Calculated properties

orthorhombic Ru2PtCuAl2 (100) surface in Cmmm, 8.3-Å-thick slab
functional: BLYP
surface energy σ: 1.59 J/m2

tetragonal CaMgCu in P4/nmm
functional: LDA
remark: doubtful: it includes the strain energy of another functional's geometry
E_form: -0.08 eV atom⁻¹

triclinic Ti4Ir2Ru in P-1
functional: HSE
computed band gap: 0.00 eV

hexagonal YRh3Sn2 in P6mm, neutral tin vacancy, calculated in a cell of 36 atoms
functional: HSE
density of states N(E) averaged over approximately EF ± 0.4 eV: 0.324 states/eV per atom

monoclinic Sr3RuC4 (010) surface in C2/m, 9.4-Å-thick slab
functional: r²SCAN
⟨dNN⟩: 1.877 Å
film thickness (nucleus to nucleus): 7.664 Å
min. internuclear distance: 1.272 Å

tetragonal FeGe2 in I4/mcm
functional: r2SCAN+rVV10
density of states N(E) averaged over approximately EF ± 0.4 eV: 0.400 states/eV per atom
spin polarization ratio near the Fermi energy: -5.75 %
maximum local spin moment: 2.007 μB
expt.: ordered moment 1 μB (for Fe, 4.2 K, approximate)

Ca2CoC in I-42d, Ba substituting for Ca, 1 in 12
functional: r²SCAN
density of states N(E) averaged over approximately EF ± 0.4 eV: 0.587 states/eV per atom

MgZn4S3Te2 in R3m
functional: GGA-PBEsol
remark: doubtful: the gap is so narrow that the bands may be inverted
hole eff. mass (directional harmonic avg.): 0.329 m0

tetragonal Pt8Ge (001) surface in I4/mmm, 4.0-Å-thick slab
functional: r²SCAN
surface energy σ: 1.84 J/m2

orthorhombic Cu3SbS4 in Pmn2_1, aluminum substituting for copper (site 2 of 2), sublattice concentration 1/12
functional: HSE
density of states N(E) averaged over approximately EF ± 0.4 eV: 0.108 states/eV per atom

InGa3Se3S, Fe substituting for Ga (next to 1 In, 1 S and 2 Se) in a sheet, 1 in 12
functional: optPBE-vdW
IP: 5.37 eV

Pt3Cu, (110) film, about 10 Å thick ({100} on the underlying cubic axes), with Ni for the outermost Pt
functional: GGA-PBEsol
magnetization M: 0.29 μB/atom